Q: What does SevenNet-0 (machine-learned potential) give for Hf₃Cu [P4/mmm]?
A: The incompressibility is 127 GPa.

Q: What does PBEsol give for Mg₃Au₄Ga [P4/mmm]?
A: The incompressibility is 97 GPa.

Q: What does EAM (force field) give for TiMo₅Al₂ [P4̄m2]?
A: The incompressibility is 189 GPa.

Q: What does MACE-MPA-0 (machine-learned potential) give for IrPtAg₃Al₅ [P4mm]?
A: The incompressibility is 103 GPa.

Task: estimate the vdW-DF-C09 result for NaLuTe₂ [R3̄m].
Answer: incompressibility 32 GPa

Task: estimate the MACE-MPA-0 (machine-learned potential) result for Y₂SbTe [Imma].
Answer: incompressibility 58 GPa

Q: What does PET-OMAD-S (machine-learned potential) give for In5Al2As3Sb4 [R3m]?
A: The incompressibility is 47 GPa.

Task: estimate the PBEsol result for HfIrPd [Cmcm].
Answer: incompressibility 214 GPa

Task: estimate the MACE-MPA-0 (machine-learned potential) result for MoMnRuZn [F-43m].
Answer: incompressibility 196 GPa

Task: estimate the optPBE-vdW result for InScSe2 [P4/mmm].
Answer: incompressibility 54 GPa

Task: estimate the PBEsol result for Mg₂MnSe₃ [Imm2].
Answer: incompressibility 51 GPa

Task: estimate the r²SCAN result for Cs₂MgClI₃ [Immm].
Answer: incompressibility 16 GPa

Task: estimate the PBEsol result for TiVO₄ [Pmc2₁].
Answer: incompressibility 84 GPa

Task: estimate the MACE-MPA-0 (machine-learned potential) result for V₃InN [Cmcm].
Answer: incompressibility 157 GPa

Task: estimate the PBEsol result for Ti₂N₂Se [P6₃/mmc] (lattice parameters set to Hf₂N₂Se values).
Answer: incompressibility 64 GPa

Q: What does MACE-MPA-0 (machine-learned potential) give for W2RuPt [Pmmm]?
A: The incompressibility is 306 GPa.

Task: estimate the PBEsol result for Be3CdS4 [P-43m] (on the lattice of Be3ZnS4).
Answer: incompressibility 114 GPa

Task: estimate the HSE06 result for TiZnCd₂ [P4/mmm] (lattice parameters set to TiZnIn₂ values) (remark: doubtful).
Answer: incompressibility 75 GPa

Q: What does MACE-MPA-0 (machine-learned potential) give for Pt2AgIn4 [R-3m]?
A: The incompressibility is 65 GPa.

Q: What does MACE-MPA-0 (machine-learned potential) give for Pb₅MgSe₃Te₃ [P3m1]?
A: The incompressibility is 43 GPa.

Task: estimate the r²SCAN result for BaAgLiSe₂ [Cmme].
Answer: incompressibility 43 GPa

Q: What does r²SCAN give for CoAg₂Cu₂ [I4/mmm]?
A: The incompressibility is 130 GPa.

Q: What does SevenNet-l3i5 (machine-learned potential) give for Pb₃SeO₆ [R3̄]?
A: The incompressibility is 70 GPa.

Q: What does PET-OMat-S (machine-learned potential) give for GdMnRuSi₂ [I4̄m2]?
A: The incompressibility is 143 GPa.